DFT results

When Hf substituting for Zr in ScZrP2 in R-3m (1 in 7) is calculated with PBEsol, the energy of substitution is 0.20 eV.